Computed values

crystal; functional; VBM of Nb2O5 relative to CaTe [eV]; CBM of Nb2O5 relative to CaTe [eV]
Nb2O5(111) (C2/c)/CaTe(100) (Fm-3m) interface; r²SCAN+rVV10 with HSE06 band edges; -3.86; -1.78